Formula	Space group	Case	Functional	Result	experimental value
Zr$_{2}$N$_{2}$Po	P6$_{3}$/mmc	-	r²SCAN+rVV10	mass density 8.07 g cm⁻³; cohesive energy E$_{c}$ 6.37 eV/atom; DOS at E$_{F}$ 0.17 per eV per atom	-
AlO(OH)·H$_{2}$O	P2$_{1}$	-	r²SCAN+D4	mass density 2.44 g cm⁻³; energy relative to the most stable decomposition products 30 meV per atom	Al(OH)3 (gibbsite, P21/c): density = 2.4 g/cm³ (specific gravity)
Tl3(SeO3)F	R3m	-	r²SCAN+rVV10	mass density 7.79 g cm⁻³; cohesive energy E$_{c}$ 3.56 eV/atom	-
1T-germanium disulfide	-	-	r²SCAN+D4	mass density 3.80 g cm⁻³; energy relative to the most stable decomposition products 123 meV per atom	GeS2 (phase not stated): density = 2.9 g/cm³
Cs$_{2}$Ni$_{3}$S$_{4}$	Fmmm	-	r²SCAN+rVV10	mass density 4.47 g cm⁻³; energy relative to the most stable decomposition products -99 meV per atom; cohesive energy E$_{c}$ 4.09 eV/atom	-
Cs2TlSbI6	Fm-3m	-	r²SCAN+rVV10	mass density 4.68 g cm⁻³; energy relative to the most stable decomposition products 44 meV per atom; cohesive energy E$_{c}$ 2.55 eV/atom	-
CuTaO$_{2}$F$_{2}$	Cmcm	-	r2SCAN	mass density 6.64 g cm⁻³; cohesive energy E$_{c}$ 5.77 eV/atom	-
Na$_{5}$Br$_{4}$Cl	R-3m	-	r2SCAN	mass density 3.07 g cm⁻³; energy relative to the most stable decomposition products 4 meV per atom; cohesive energy E$_{c}$ 3.06 eV/atom	-
CsNa$_{2}$HSe$_{2}$	I4mm	-	r2SCAN	mass density 3.42 g cm⁻³; cohesive energy E$_{c}$ 2.73 eV/atom	-
Ge$_{3}$Br$_{4}$Cl$_{2}$	P-1	-	r²SCAN+rVV10	mass density 3.84 g cm⁻³	-
Th2AsS	R-3m	-	r2SCAN	mass density 9.38 g cm⁻³; energy relative to the most stable decomposition products 1 meV per atom; cohesive energy E$_{c}$ 6.25 eV/atom; DOS at E$_{F}$ 0.65 per eV per atom	-
CuNbCl$_{6}$	R3	-	r²SCAN+D4	mass density 3.12 g cm⁻³; energy relative to the most stable decomposition products 7 meV per atom	-
rock salt hafnium nitride	-	-	r2SCAN	mass density 13.80 g cm⁻³; energy relative to the most stable decomposition products 39 meV per atom; cohesive energy E$_{c}$ 7.45 eV/atom; DOS at E$_{F}$ 0.30 per eV per atom	density = 14 g/cm³ (theoretical density), cohesive energy = 371 kcal/mol
Ca$_{2}$ThP$_{2}$Br$_{2}$	R-3m	-	r²SCAN+rVV10	mass density 4.49 g cm⁻³; energy relative to the most stable decomposition products 6 meV per atom; cohesive energy E$_{c}$ 4.89 eV/atom	-
Ca$_{2}$YAgSe$_{4}$	Cmmm	-	r²SCAN+rVV10	mass density 4.95 g cm⁻³; energy relative to the most stable decomposition products 22 meV per atom; cohesive energy E$_{c}$ 4.71 eV/atom	-
LiFeSi	Pmmn	non-spin-polarized	r2SCAN	mass density 3.99 g cm⁻³; cohesive energy E$_{c}$ 3.65 eV/atom; DOS at E$_{F}$ 0.699 per eV per atom	-
Ta$_{2}$MoH$_{2}$	Cm	-	r2SCAN	mass density 13.47 g cm⁻³; cohesive energy E$_{c}$ 5.35 eV/atom; DOS at E$_{F}$ 0.30 per eV per atom	-
K$_{2}$AuSb	Cmcm	-	r²SCAN+rVV10	mass density 5.02 g cm⁻³; energy relative to the most stable decomposition products -37 meV per atom; cohesive energy E$_{c}$ 2.70 eV/atom	-
TiSF	Pmmn	-	rev-vdW-DF2	mass density 3.40 g cm⁻³; energy relative to the most stable decomposition products 107 meV per atom; DOS at E$_{F}$ 0.41 per eV per atom	-
NaNbSiO5	Cc	-	r2SCAN	mass density 3.80 g cm⁻³; energy relative to the most stable decomposition products -11 meV per atom; cohesive energy E$_{c}$ 6.15 eV/atom	-
AsPSe$_{3}$	P3	-	r2SCAN	mass density 4.49 g cm⁻³; energy relative to the most stable decomposition products 91 meV per atom; cohesive energy E$_{c}$ 2.79 eV/atom	-
Pb$_{4}$Ta$_{5}$Te$_{2}$Se$_{8}$	R3m	-	r²SCAN+rVV10	mass density 9.27 g cm⁻³; energy relative to the most stable decomposition products 50 meV per atom; cohesive energy E$_{c}$ 4.94 eV/atom; DOS at E$_{F}$ 0.54 per eV per atom	-
Na$_{14}$F$_{13}$	Fm-3m	-	r2SCAN	mass density 2.73 g cm⁻³; energy relative to the most stable decomposition products 84 meV per atom; cohesive energy E$_{c}$ 3.74 eV/atom	-
Cs$_{2}$Ge$_{2}$O$_{3}$	R-3m	-	r2SCAN	mass density 4.57 g cm⁻³; energy relative to the most stable decomposition products 114 meV per atom; cohesive energy E$_{c}$ 4.00 eV/atom	-